Simulation summary

According to r²SCAN, a Ga atom (neighbours O at 1.83, 1.83, 1.84 and 1.85 Å; nearest metal In at 3.04 Å; 4.77 Å from the defect) at an O vacancy (charge +1; the missing O was bonded to 1 Ga and 2 Zn; nearest metals Ga at 1.6 Å, Zn at 1.9 Å, Ga at 3.0 Å, Zn at 3.2 Å and Ga at 3.7 Å) in reduced-density amorphous InGaZnO<sub>4</sub> (ρ = 5.53 g cm⁻³) (remark: a learned potential made the glass; this form is never the stable one in HSE06) has a local s spin magnetization inside the PAW sphere of 0.001 electrons, a p component of the local spin magnetization in the PAW sphere of 0.001 electrons and a local d spin magnetization in the PAW sphere of 0.001 electrons.